N12 run on potassium lithium oxide (KLiO) [Cmce], under +1.5% shear between [100] and [010] finished: mean electronic relative permittivity = 2.964, long-wavelength refractive index (mean over directions) = 1.722
PBEsol run on potassium thallium bromide (KTl₂Br₃) [Immm] finished: mean electronic relative permittivity = 4.261, long-wavelength refractive index (mean over directions) = 2.064
PBEsol run on TlRb₃Si₂Se₆ [P1] finished: mean electronic relative permittivity = 4.910, long-wavelength refractive index (mean over directions) = 2.216
LDA run on SrBa₂SO₆ [Fm3̄m] finished: mean electronic relative permittivity = 4.167, long-wavelength refractive index (mean over directions) = 2.041, birefringence (extraordinary less ordinary index) = 0.000
r²SCAN run on MoMgSrBaO₆ [F4̄3m], at p = 15 GPa finished: mean electronic relative permittivity = 4.582, long-wavelength refractive index (mean over directions) = 2.140, birefringence (extraordinary less ordinary index) = 0.000
PBEsol run on lanthanum titanium tantalum oxide (LaTiTaO₆) [P3̄1c] finished: mean electronic relative permittivity = 4.989, long-wavelength refractive index (mean over directions) = 2.234, birefringence (extraordinary less ordinary index) = -0.230
r²SCAN run on Cd₂ZnBeS₂Se₂ [Pm] finished: mean electronic relative permittivity = 5.772, long-wavelength refractive index (mean over directions) = 2.402
r²SCAN+D4 run on NiAs-type MgSe finished: mean electronic relative permittivity = 5.816, long-wavelength refractive index (mean over directions) = 2.412, birefringence (extraordinary less ordinary index) = -0.003 [measured: MgSe (rock salt, Fm-3m): refractive index 2.44 (at 589 nm); MgSe (rock-salt, Fm-3m): electronic permittivity 5.95]
r²SCAN run on Ga₂ZnSSe₃ [P1] finished: mean electronic relative permittivity = 6.428, long-wavelength refractive index (mean over directions) = 2.535
r²SCAN run on In₂SiGeO₇ [Imma] finished: mean electronic relative permittivity = 4.092, long-wavelength refractive index (mean over directions) = 2.023
PBEsol run on titanium palladium platinum germanide (Ti₂PdPtGe₂) [P4̄m2] (remark: doubtful) finished: mean electronic relative permittivity = 20.30, long-wavelength refractive index (mean over directions) = 4.506
EV93 run on Cu₂MgSiS₂Se₂ [C2] finished: mean electronic relative permittivity = 6.670, long-wavelength refractive index (mean over directions) = 2.583
PBEsol run on BiSb5WO12 [P1] finished: mean electronic relative permittivity = 6.167, long-wavelength refractive index (mean over directions) = 2.483
r²SCAN+D3(BJ)-ATM run on VNa₃S₂Se₂ [Cmm2] finished: mean electronic relative permittivity = 2.477, long-wavelength refractive index (mean over directions) = 1.574
PBEsol run on Al₂GaBP₄ [R3m], +2.4% (0001) biaxial strain (remark: doubtful) finished: mean electronic relative permittivity = 9.926, long-wavelength refractive index (mean over directions) = 3.151
SG4 run on BeMg3S2Se2 [R3m] finished: mean electronic relative permittivity = 4.809, long-wavelength refractive index (mean over directions) = 2.193, birefringence (extraordinary less ordinary index) = -0.034